DFT results

Ag1 Au2 Cu1 Si2 Te8 Zn2 in P2 by phonons at Γ and the response to a field (r2SCAN) -> static permittivity, as AMSET was given it 14.7, polar phonon's effective energy 13 meV
Nb1 Ra1 Se4 Ta1 in Pbcm by phonons at Γ and the response to a field (r2SCAN) -> static permittivity, as AMSET was given it 15.6, polar phonon's effective energy 11 meV
AgAuSiSe3 in Cc by phonons at Γ and the response to a field (r2SCAN+rVV10) -> static permittivity, as AMSET was given it 10.5, polar phonon's effective energy 17 meV
CdZnSb2 in P21/c, temperature: 600, bands: hse06, carriers: electrons, doping: 19 by phonons at Γ and the response to a field (r2SCAN+rVV10) -> static permittivity, as AMSET was given it 29.0, polar phonon's effective energy 11 meV
Hg1 P2 in Pna2₁, temperature: 600, bands: hse06, carriers: holes, doping: 19 by phonons at Γ and the response to a field (r2SCAN+rVV10) -> static permittivity, as AMSET was given it 15.1, polar phonon's effective energy 15 meV
As4 Ga1 K1 in Pnma, temperature: 900, bands: hse06, carriers: holes, doping: 19 by phonons at Γ and the response to a field (r2SCAN) -> static permittivity, as AMSET was given it 11.4, polar phonon's effective energy 18 meV
Cu2 Rb1 Te4 V1 in Ama2, temperature: 300, bands: hse06, carriers: electrons, doping: 19 by phonons at Γ and the response to a field (r2SCAN) -> static permittivity, as AMSET was given it 11.7, polar phonon's effective energy 8 meV
As3 P1 Sn2 in Cm, temperature: 900, bands: hse06, carriers: holes, doping: 19 by phonons at Γ and the response to a field (r2SCAN+rVV10) -> static permittivity, as AMSET was given it 16.3, polar phonon's effective energy 24 meV
As3 Cd2 Ge2 P1 in C2 by phonons at Γ and the response to a field (r2SCAN+rVV10) -> static permittivity, as AMSET was given it 15.6, polar phonon's effective energy 28 meV
Al2 Au3 Cu1 Ga2 Te8 in P2 by phonons at Γ and the response to a field (r2SCAN) -> static permittivity, as AMSET was given it 15.2, polar phonon's effective energy 14 meV
bixbyite gallium(III) oxide, temperature: 300, bands: hse06, carriers: electrons, doping: 19 by phonons at Γ and the response to a field (r2SCAN) -> static permittivity, as AMSET was given it 12.4, polar phonon's effective energy 78 meV
Au3 Sb4 Sc2 Y1 in I4̄2d, temperature: 600, bands: hse06, carriers: holes, doping: 19 by phonons at Γ and the response to a field (r2SCAN+rVV10) -> static permittivity, as AMSET was given it 37.1, polar phonon's effective energy 17 meV
magnesium polonide (MgPo) in P6₃/mmc, temperature: 900, bands: hse06, carriers: electrons, doping: 19 by phonons at Γ and the response to a field (r2SCAN+rVV10) -> static permittivity, as AMSET was given it 24.4, polar phonon's effective energy 27 meV
Tl2InGaTe4 in P4/nbm, temperature: 600, carriers: electrons, doping: 19 by phonons at Γ and the response to a field (r2SCAN+rVV10) -> static permittivity, as AMSET was given it 32.6, polar phonon's effective energy 9 meV
Th3P4-type Th₃Sb₄, temperature: 600, bands: hse06, carriers: holes, doping: 19 by phonons at Γ and the response to a field (r2SCAN) -> static permittivity, as AMSET was given it 36.5, polar phonon's effective energy 19 meV
PbLaInTe3 in Imm2, temperature: 600, bands: hse06, carriers: holes, doping: 19 by phonons at Γ and the response to a field (r2SCAN+rVV10) -> static permittivity, as AMSET was given it 42.3, polar phonon's effective energy 13 meV
H1 Li3 Te1 in Pm3̄m, temperature: 900, bands: hse06, carriers: holes, doping: 19 by phonons at Γ and the response to a field (r2SCAN) -> static permittivity, as AMSET was given it 18.0, polar phonon's effective energy 52 meV
KSnSb in P63mc, temperature: 600, bands: hse06, carriers: electrons, doping: 19 by phonons at Γ and the response to a field (r2SCAN+rVV10) -> static permittivity, as AMSET was given it 11.9, polar phonon's effective energy 17 meV
skippenite (Bi₂TeSe₂) by phonons at Γ and the response to a field (r2SCAN+rVV10) -> static permittivity, as AMSET was given it 73.2, polar phonon's effective energy 18 meV
Ba1 Ca4 Se5 in R3̄m, temperature: 300, bands: hse06, carriers: holes, doping: 19 by phonons at Γ and the response to a field (r2SCAN+rVV10) -> static permittivity, as AMSET was given it 11.3, polar phonon's effective energy 30 meV
Pd1 S1 Se1 in P2₁2₁2₁, temperature: 900, bands: hse06, carriers: electrons, doping: 19 by phonons at Γ and the response to a field (r2SCAN+rVV10) -> static permittivity, as AMSET was given it 14.1, polar phonon's effective energy 15 meV
Ag2 Au1 Ge2 P6 Si3 in Cm by phonons at Γ and the response to a field (r2SCAN) -> static permittivity, as AMSET was given it 19.9, polar phonon's effective energy 16 meV
Ga3 O8 Rh1 Zn2 in R3̄m, temperature: 300, bands: hse06, carriers: electrons, doping: 19 by phonons at Γ and the response to a field (r2SCAN) -> static permittivity, as AMSET was given it 10.6, polar phonon's effective energy 62 meV
Sb2 Zn1 in P4₁2₁2, temperature: 600, carriers: electrons, doping: 19 by phonons at Γ and the response to a field (r2SCAN+rVV10) -> static permittivity, as AMSET was given it 13.5, polar phonon's effective energy 20 meV
In1 Nb1 P4 Rb4 in I222, temperature: 900, bands: hse06, carriers: holes, doping: 19 by phonons at Γ and the response to a field (r2SCAN) -> static permittivity, as AMSET was given it 9.3, polar phonon's effective energy 19 meV
GaGe2SbTe6 in P312 by phonons at Γ and the response to a field (r2SCAN+rVV10) -> static permittivity, as AMSET was given it 31.4, polar phonon's effective energy 16 meV
Au1 In1 Ti1 in F4̄3m, temperature: 300, bands: hse06, carriers: holes, doping: 19 by phonons at Γ and the response to a field (r2SCAN) -> static permittivity, as AMSET was given it 29.1, polar phonon's effective energy 26 meV
magnesium tetraboride (MgB₄) in Pnma, temperature: 300, bands: hse06, carriers: electrons, doping: 19 by phonons at Γ and the response to a field (r2SCAN) -> static permittivity, as AMSET was given it 21.6, polar phonon's effective energy 37 meV
Hf1 O4 Sn2 in P4₂/mbc, temperature: 900, bands: hse06, carriers: holes, doping: 19 by phonons at Γ and the response to a field (r2SCAN) -> static permittivity, as AMSET was given it 15.9, polar phonon's effective energy 56 meV
Ge1 Sb1 Te1 in P3m1, temperature: 900, bands: hse06, carriers: electrons, doping: 19 by phonons at Γ and the response to a field (r2SCAN+rVV10) -> static permittivity, as AMSET was given it 66.4, polar phonon's effective energy 16 meV
Ag2MgGeTe4 in I-42m, temperature: 600, bands: hse06, carriers: electrons, doping: 19 by phonons at Γ and the response to a field (r2SCAN) -> static permittivity, as AMSET was given it 12.4, polar phonon's effective energy 22 meV
Mo1 Se8 W3 in P6̄m2 by phonons at Γ and the response to a field (r2SCAN+rVV10) -> static permittivity, as AMSET was given it 12.1, polar phonon's effective energy 34 meV